Calculated properties

When TiMnCo [Imma] is calculated with r²SCAN, the average volume per atom is 13.5 Å^3/atom. When CoCl [P63/mmc] (start: HSE06) is calculated with DFT (HSE06), the energy gap Eg of the HSE06 starting point for one-shot GW is 1.76 eV.